* BaZrPd2Sb2 in P-3m1, no. 164, (0001) in-plane biaxial strain of +1.5%: PBEsol+DMFT maximum long-time d-shell magnetic moment in the paramagnetic phase 0.017 μ_B, largest instantaneous d-shell moment m_inst 0.688 μ_B, mass enhancement factor 1.007
* KNaLiAu3P2 in R3m, no. 160: DFT-PBEsol volume per atom 21.7 Å³ per atom